Computed values

Calculations on 2H-NbS2 in P6_3/mmc (under uniaxial strain of +1.5% in the [1-100] direction, other dimensions fixed) with DFT-LDA yield a D(E) averaged from about 0.2 eV below to about 0.2 eV above E_F of 0.883 states/eV per atom, an energy difference ΔE with respect to the unstrained lattice of 2.748 meV atom⁻¹ and a longitudinal stress in uniaxial tension (+) or compression (−) of 2.940 GPa. Calculations on HfAl4C5 in R-3m with GGA-PBEsol yield a D(E) averaged from about 0.2 eV below to about 0.2 eV above E_F of 0.431 states/eV per atom. With DFT-LDA, we obtain for Cr3Si-type Mo3Si (remark: doubtful) a D(E) averaged from about 0.2 eV below to about 0.2 eV above E_F of 0.503 states/eV per atom. Calculations on V3Ag2 in I4/mmm (using the Ti3Ag2 cell parameters) with HSE yield a D(E) averaged from about 0.2 eV below to about 0.2 eV above E_F of 0.512 states/eV per atom, a Voigt–Reuss–Hill shear modulus of 30.83 GPa, an E_VRH of 76.82 GPa, a second-order elastic constant C11 of 127.9 GPa, a second-order elastic constant C12 of 8.90 GPa and a second-order elastic constant C13 of 31.87 GPa. With r²SCAN, we obtain for TiTaRe3 in Fmm2 ((001)-plane biaxial strain: -3.6%, cell clamped out of plane) a D(E) averaged from about 0.2 eV below to about 0.2 eV above E_F of 0.530 states/eV per atom, an energy difference ΔE with respect to the unstrained lattice of 91.30 meV atom⁻¹ and an average in-plane stress (tensile positive) of -28.54 GPa. Calculations on Os6BSi2 in P-62m (using the Fe6BSi2 cell parameters) with SOGGA yield a D(E) averaged from about 0.2 eV below to about 0.2 eV above E_F of 0.530 states/eV per atom. With SG4, we obtain for LuC2 in C2/m a D(E) averaged from about 0.2 eV below to about 0.2 eV above E_F of 0.109 states/eV per atom. Calculations on NbSn2S6 in C2/m (using the VSn2S6 cell parameters) with HSE06+D3(BJ) yield a D(E) averaged from about 0.2 eV below to about 0.2 eV above E_F of 0.158 states/eV per atom.